Simulation summary

DD-PBE0 on HSE06 geometries predicts that Al on Si's site next to interstitial Na in α-quartz SiO2 (space group P3221) (charge -1, spin 1/2, about C1 symmetry, nucleus: Na with 6 O at 2.19 to 2.43 Å, part of the defect, 2.7 Å from the atom with the most spin) (remark: this charge is never the stable one; the isotropic part lacks core polarization) has an a_iso(²³Na) of 6.37 MHz and an axial component (A∥ − A_iso)/2 of the sodium-23 hyperfine tensor of 0.46 MHz.